First-principles data

According to the study of adsorption in HSE06 (starting from r²SCAN+rVV10's structures), the (100) surface of RhBiSb [P21/c] has an E_ads(H) from HSE06 of -0.21 eV. At the the study of adsorption in HSE06 (starting from r²SCAN's structures) level, the (01-120) surface of Sc5Hf5C2N8 [R-3m] shows an E_ads(H) from HSE06 of -0.31 eV. According to the study of adsorption in HSE06 (starting from r²SCAN's structures), C2 S2 Ta3(0001) surface [P-3m1] has an E_ads(H) from HSE06 of 0.38 eV. At the the study of adsorption in HSE06 (starting from r²SCAN's structures) level, Ni3 Sn4(001) surface [C2/m] shows an E_ads(H) from HSE06 of -0.21 eV. At the the study of adsorption in HSE06 (starting from r²SCAN's structures) level, O9 Sb2 Zn4(0001) surface [P-3c1] shows an E_ads(H) from HSE06 of 0.67 eV. According to the study of adsorption in HSE06 (starting from r²SCAN's structures), the (010) surface of PbHfO4 [P2/c] has an E_ads(H) from HSE06 of -1.70 eV. At the the study of adsorption in HSE06 (starting from r²SCAN's structures) level, inverse spinel MgIn2O4(110) surface [Imma] (slab: large) (remark: at this coverage) shows an E_ads(H) from HSE06 of 0.09 eV. According to the study of adsorption in HSE06 (starting from r²SCAN's structures), C4 Hf5 N1(010) surface [Immm] has an E_ads(H) from HSE06 of -0.30 eV, an OH adsorption energy (HSE06) of -0.73 eV and a HSE06 adsorption energy of H relative to that of OH of 0.43 eV. At the the study of adsorption in HSE06 (starting from r²SCAN's structures) level, Ni3 Si1 Te5(0001) surface [P31m] shows an E_ads(H) from HSE06 of -0.40 eV, an E_ads(S) from HSE06 of -0.22 eV and a ΔΔE_ads(H − S) from HSE06 hybrid DFT of -0.19 eV. According to the study of adsorption in HSE06 (starting from r²SCAN's structures), Ge1 O3 Zn1(0001) surface [P3112] (remark: at this coverage) has an E_ads(H) from HSE06 of 1.27 eV. At the the study of adsorption in HSE06 (starting from r²SCAN's structures) level, C2 Hf4 In3(0001) surface [P63/mmc] shows an E_ads(H) from HSE06 of 0.39 eV. At the the study of adsorption in HSE06 (starting from r²SCAN+rVV10's structures) level, Ir1 Rh2 S4(100) surface [C2/m] shows an E_ads(H) from HSE06 of -0.93 eV, an E_ads(S) from HSE06 of -0.68 eV and a ΔΔE_ads(H − S) from HSE06 hybrid DFT of -0.26 eV.